| Compound | Case | Theory | Remark | Result |
|---|---|---|---|---|
| a shorted capacitor of polar (Pca21) Hf0.5Zr0.5O2 (111) between Pt(111) electrodes | 6 cation planes thick, ordered alloy, fcc Pt strained to fit the film, abrupt single-domain model, polarization counted from cubic fluorite, with W in place of all the outermost cations and 1 O added for each outermost cation at its top interface, polarized toward the top interface, planes counted from the interface that the polarization points away from | r²SCAN+rVV10 | not checked against measurements; an electrode reconstructed; the film became distorted at an interface | mean QTAIM charge of the cations in cation plane 1 2.62 e; mean QTAIM charge of the cations in cation plane 2 2.67 e; mean QTAIM charge of the cations in cation plane 3 2.67 e; mean QTAIM charge of the cations in cation plane 4 2.68 e; mean QTAIM charge of the cations in cation plane 5 2.67 e; mean QTAIM charge of the cations in cation plane 6 2.55 e |
| hexagonal wurtzite AlN(0001) slab between the Ti-terminated (111) surfaces of two TiN electrodes shorted together | 8 cation planes thick, rock-salt TiN strained to fit the film, abrupt single-domain model, with 1/3 N removed for each outermost cation at its top interface, polarized toward the top interface, planes counted from the interface that the polarization points away from | r²SCAN+rVV10 | not checked against measurements | mean QTAIM charge of the cations in cation plane 1 2.39 e; mean QTAIM charge of the cations in cation plane 2 2.40 e; mean QTAIM charge of the cations in cation plane 3 2.40 e; mean QTAIM charge of the cations in cation plane 4 2.40 e; mean QTAIM charge of the cations in cation plane 5 2.40 e; mean QTAIM charge of the cations in cation plane 6 2.40 e |
| hexagonal wurtzite GaN(0001) slab between the N-terminated (111) surfaces of two VN electrodes shorted together | 8 cation planes thick, rock-salt VN strained to fit the film, abrupt single-domain model, planes counted from the interface that the polarization points away from | r²SCAN+rVV10 | not checked against measurements; an electrode reconstructed | mean QTAIM charge of the cations in cation plane 1 1.60 e; mean QTAIM charge of the cations in cation plane 2 1.62 e; mean QTAIM charge of the cations in cation plane 3 1.62 e; mean QTAIM charge of the cations in cation plane 4 1.62 e; mean QTAIM charge of the cations in cation plane 5 1.62 e; mean QTAIM charge of the cations in cation plane 6 1.62 e |
| ferroelectric Pca2_1 HfO2(111) film sandwiched between Ru(0001) electrodes under short-circuit conditions | 6 cation planes thick, hcp Ru strained to fit the film, abrupt single-domain model, polarization counted from cubic fluorite, polarized from bottom to top, with one O vacancy just under cation plane 2 from the bottom (by its place in the cubic fluorite), on a site that is threefold in the bulk, one per 45 Å², neutral cell, planes counted from the interface that the polarization points away from | r²SCAN+rVV10 | not checked against measurements; the defect may be spread over several sites | mean QTAIM charge of the cations in cation plane 1 2.50 e; mean QTAIM charge of the cations in cation plane 2 2.65 e; mean QTAIM charge of the cations in cation plane 3 2.66 e; mean QTAIM charge of the cations in cation plane 4 2.66 e; mean QTAIM charge of the cations in cation plane 5 2.66 e; mean QTAIM charge of the cations in cation plane 6 2.51 e |
| wurtzite-structured ZnO(0001) thin film with cobalt (0001) top and bottom electrodes shorted together | 8 cation planes thick, hcp Co strained to fit the film, abrupt single-domain model, planes counted from the interface that the polarization points away from | r²SCAN+rVV10 | not checked against measurements; an electrode reconstructed | mean QTAIM charge of the cations in cation plane 1 1.24 e; mean QTAIM charge of the cations in cation plane 2 1.26 e; mean QTAIM charge of the cations in cation plane 3 1.26 e; mean QTAIM charge of the cations in cation plane 4 1.26 e; mean QTAIM charge of the cations in cation plane 5 1.27 e; mean QTAIM charge of the cations in cation plane 6 1.27 e |
| shorted capacitor of tetragonal (P42/nmc) Hf0.5Zr0.5O2 (100) between O-ended RuO2(100) electrodes | 8 cation planes thick, ordered alloy, clamped to the polar phase's lattice, pseudocubic indices, fourfold axis in the plane along the polar phase's long axis, rutile RuO2 strained to fit the film, abrupt single-domain model, planes counted from an interface, mean of both sides | r²SCAN+rVV10 | not checked against measurements; an electrode reconstructed | mean QTAIM charge of the cations in cation plane 1 2.65 e; mean QTAIM charge of the cations in cation plane 2 2.67 e; mean QTAIM charge of the cations in cation plane 3 2.67 e; mean QTAIM charge of the cations in cation plane 4 2.67 e |
| short-circuited WN(0001)/Al0.86Sc0.14N(0001)/WN(0001) capacitor with a wurtzite film and W-terminated electrodes | 8 cation planes thick, ordered alloy with zigzag chains of the rarer cation, NiAs-type WN strained to fit the film, abrupt single-domain model, planes counted from the interface that the polarization points away from | r²SCAN+rVV10 | not checked against measurements | mean QTAIM charge of the cations in cation plane 1 2.30 e; mean QTAIM charge of the cations in cation plane 2 2.32 e; mean QTAIM charge of the cations in cation plane 3 2.32 e; mean QTAIM charge of the cations in cation plane 4 2.32 e; mean QTAIM charge of the cations in cation plane 5 2.32 e; mean QTAIM charge of the cations in cation plane 6 2.32 e |
| shorted metal-ferroelectric-metal structure of Pca2_1 Hf0.5Zr0.5O2(001) with N-terminated TiN(111) as top and bottom electrodes | 8 cation planes thick, ordered alloy, rock-salt TiN strained to fit the film, abrupt single-domain model, polarization counted from cubic fluorite, with 1 O added for each outermost cation at its top interface, polarized toward the top interface, planes counted from the interface that the polarization points away from | r²SCAN+rVV10 | not checked against measurements; an electrode reconstructed | mean QTAIM charge of the cations in cation plane 1 2.62 e; mean QTAIM charge of the cations in cation plane 2 2.67 e; mean QTAIM charge of the cations in cation plane 3 2.67 e; mean QTAIM charge of the cations in cation plane 4 2.67 e; mean QTAIM charge of the cations in cation plane 5 2.67 e; mean QTAIM charge of the cations in cation plane 6 2.67 e |